Calculations on monoclinic Cu1 P2 Y1 in #11 with DFT (r2SCAN) yield a density of 5.22 g/cm³, an energy above competing phases of 12 meV/atom, a cohesive energy of 4.70 eV/atom and a states at Fermi level of 0.12 per eV per atom.
With DFT (r2SCAN), we obtain for tetragonal LaOCl in P4/nmm a density of 5.36 g/cm³, an energy above competing phases of -206 meV/atom and a cohesive energy of 6.20 eV/atom. When LaOCl (P4/nmm) is measured, the density is 5.41 g/cm³.
Calculations on triclinic Cs1 O6 V1 W1 in #1 with DFT (r2SCAN) yield a density of 5.83 g/cm³, an energy above competing phases of 2 meV/atom and a cohesive energy of 5.84 eV/atom.
With r²SCAN+rVV10, we obtain for monoclinic Ge2 Pd1 Se4 in #10 a density of 5.44 g/cm³, an energy above competing phases of 22 meV/atom and a cohesive energy of 3.67 eV/atom.
With r²SCAN+rVV10, we obtain for orthorhombic Cd1 Se2 Tl2 in #26 a density of 7.73 g/cm³ and a cohesive energy of 2.75 eV/atom.
With DFT (r2SCAN), we obtain for orthorhombic Ca1 Ga2 Ni1 in #63 a density of 5.30 g/cm³, an energy above competing phases of 32 meV/atom, a cohesive energy of 3.61 eV/atom and a states at Fermi level of 0.48 per eV per atom.
Calculations on orthorhombic Ra1 Sb1 Sr1 in #62 with r²SCAN+rVV10 yield a density of 5.79 g/cm³, an energy above competing phases of 68 meV/atom, a cohesive energy of 3.12 eV/atom and a states at Fermi level of 0.17 per eV per atom.
Calculations on tetragonal Cl12 Sr1 Ta2 in #98 (non-spin-polarized) with r²SCAN+rVV10 yield a density of 3.50 g/cm³ and a cohesive energy of 4.19 eV/atom.
With optB86b-vdW, we obtain for rhombohedral Bi2 Br1 Te1 in #166 a density of 7.40 g/cm³, an energy above competing phases of 17 meV/atom and a states at Fermi level of 0.03 per eV per atom.
With r²SCAN+rVV10, we obtain for rhombohedral Ca4 La1 N2 Na1 in #166 a density of 2.54 g/cm³, an energy above competing phases of 60 meV/atom, a cohesive energy of 3.66 eV/atom and a states at Fermi level of 0.38 per eV per atom.
With r²SCAN+rVV10, we obtain for trigonal Ca1 Hg2 O6 Pt3 in #164 a density of 10.66 g/cm³, an energy above competing phases of 19 meV/atom, a cohesive energy of 4.32 eV/atom and a states at Fermi level of 0.02 per eV per atom.
With r²SCAN+rVV10, we obtain for YIO4 in Cmcm a density of 5.36 g/cm³, an energy above competing phases of 25 meV/atom and a cohesive energy of 4.79 eV/atom.
With DFT (r2SCAN), we obtain for rhombohedral molybdenum difluoride dioxide in #146 a density of 3.33 g/cm³, an energy above competing phases of 47 meV/atom and a cohesive energy of 4.99 eV/atom. Measurements on MoO2F2 (phase not stated) find a density of 3.494 g/cm³ (298 K).
Calculations on orthorhombic La5 Mg1 in #65 with DFT (r2SCAN) yield a density of 5.72 g/cm³, an energy above competing phases of 35 meV/atom and a states at Fermi level of 1.36 per eV per atom.
Calculations on orthorhombic Pd1 Po1 Sb1 in #29 with r²SCAN+rVV10 yield a density of 9.71 g/cm³, a cohesive energy of 3.53 eV/atom and a states at Fermi level of 0.435 per eV per atom.
Calculations on monoclinic Hg1 I4 in #15 (non-spin-polarized) with r²SCAN+rVV10 yield a density of 5.60 g/cm³, a cohesive energy of 1.44 eV/atom and a states at Fermi level of 0.177 per eV per atom.
With r²SCAN+rVV10, we obtain for monoclinic Cl7 Ga2 I1 in #5 a density of 2.77 g/cm³, an energy above competing phases of 29 meV/atom and a cohesive energy of 2.79 eV/atom.
With r²SCAN+rVV10, we obtain for zinc-blende ZnSe a density of 5.34 g/cm³, an energy above competing phases of -494 meV/atom and a cohesive energy of 3.02 eV/atom. Experimentally, it has a density of 5.262 g/cm³ (cubic, single crystal, 298 K) and a cohesive energy of 2.58 eV per atom (printed per chemical bond, four bonds per atom pair).
Calculations on tetragonal Li1 Mg2 N4 Tc1 in #121 with DFT (r2SCAN) yield a density of 3.46 g/cm³ and a cohesive energy of 4.48 eV/atom.
With r²SCAN+rVV10, we obtain for orthorhombic Ag1 Cs2 I5 in #25 a density of 4.74 g/cm³, an energy above competing phases of 52 meV/atom and a cohesive energy of 2.45 eV/atom.
With r²SCAN+rVV10, we obtain for trigonal Ag2 Cl1 I1 in #156 a density of 5.20 g/cm³, an energy above competing phases of 71 meV/atom and a cohesive energy of 2.68 eV/atom.
With r²SCAN+rVV10, we obtain for hexagonal Mg13 N12 Sr5 in #189 (non-spin-polarized) a density of 3.69 g/cm³ and a cohesive energy of 3.89 eV/atom.
With DFT (r2SCAN), we obtain for Li2LaAs2 in P-3m1 a density of 4.32 g/cm³, an energy above competing phases of 149 meV/atom, a cohesive energy of 3.61 eV/atom and a states at Fermi level of 0.76 per eV per atom.
With r²SCAN+rVV10, we obtain for orthorhombic selenium dibromide in #60 a density of 4.50 g/cm³, an energy above competing phases of 58 meV/atom and a cohesive energy of 1.96 eV/atom.